Compound; Method; Remark; Work of separation [J/m²]
the Σ73 (1 1 12)[1-10] symmetric tilt grain boundary in bcc Mo; RPBE; "not checked against measurements; may depend on the cell's size"; 4.59
the (11-23)[1-100] symmetric tilt grain boundary in hcp Os; RPBE; "not checked against measurements; the work of separation may be too high; may not be converged"; 5.22
the (11-23)[1-100] symmetric tilt grain boundary in hcp Ti; RPBE; "not checked against measurements; the work of separation may be too high; may not be converged; may depend on the cell's size; the boundary is a wide layer"; 3.23
Σ25 (430)[001] symmetric tilt grain boundary in fluorite CoSi2; GGA-PBEsol; "not checked against measurements; may include another fault beside the boundary; a lower structure may exist; may depend on the cell's size"; 3.19